| Crystal | Space group | Case | Theory | Calculated band gap E_g [eV] |
|---|---|---|---|---|
| Zr2TiN | P63/mmc | (10-10) surface, 11.0 Å film | HISS | 0.00 |
| HfTiNiSi₂ | I4̄m2, no. 119 | - | HSE06 | 0.00 |